Computed values

When Ti (space group P6/mmm, no. 191) is calculated with GFN1-xTB (tight binding) (remark: without LO-TO splitting), the highest optical phonon frequency at Γ is 279 cm^-1.
We ran PBE on L12 Pd$_{3}$La (space group Pm$\bar{3}$m, no. 221) and found that its min. optical phonon freq. at Γ (imag. as negative) is 91.61 cm^-1.
When KMo2AgC2 (space group P-6m2) (+1.5% uniaxial strain along [0001], other dimensions held) is calculated with SevenNet-l3i5 (machine-learned potential), the strain energy E$_{s}$ is 1.813 meV/atom and the uniaxial tensile stress (negative in compression) is 2.375 GPa.
When ordered Ga$_{0.5}$Al$_{0.5}$N (space group Pmc2$_{1}$, no. 26) is calculated with rSCAN, the volume is 11 Å³/atom.